First-principles data

compound, space group, system, expt., theory, remark, computed band gap [eV]
LaBiO₂Te, P2₁/m, -, -, HSE06, -, 2.10
(110) CaO₄ surface, P2/m, 9.1 Å film, -, PBEsol, -, 0.00
(110) c-boron arsenide surface, -, 22.0 Å film, "BAs (cubic, F-43m): band gap 2.1 eV (single crystal, (110) face, approximate, interior of cleaved surface, p-type, possible tip-induced band bending, scanning tunnelling spectroscopy)", r2SCAN, -, 0.52
TiHf5Zr3, P-62m, -, -, HSE06, -, 0.00
(10-10) GaBiTe₂ surface, R-3m, 6.3 Å film, -, HISS, -, 0.00
(001) ScBiO₄ surface, P2/c, 8.0 Å film, -, r2SCAN, -, 0.98
IrIn, C2/m, -, -, PBEsol, -, 0.00
(001) RbBS₃ surface, P2₁/c, 5.6 Å film, -, HISS, -, 3.83
(001) clinopyroxene CaFeGe₂O₆ surface, -, 10.4 Å film, -, BLYP, doubtful: the gap is so narrow that the bands may be crossed or inverted, 0.10
(110) LaYRhCu surface, F-43m, 4.9 Å film, -, HSE06, -, 0.00
Zr₂AuAl₂, P4/mbm, -, -, HISS+SOC, -, 0.00
CaZr₄Zn₅, P4/mmm, -, -, r2SCAN+D3(BJ), -, 0.00
(001) Au₅Cu₂ surface, C2/c, 3.6 Å film, -, HSE06, -, 0.00
(010) ordered Sc₀.₇₅In₀.₂₅N surface, Pmmn, 11.3 Å film, -, HSE06, -, 1.74
hexagonal dichromium nitride, -, -, "band gap 0 eV (metallic, no gap)", HSE06, -, 0.00
Mg2Zn2Se3Te, Cm, "(010) surface, 10.4 Å film", -, HSE06, -, 3.07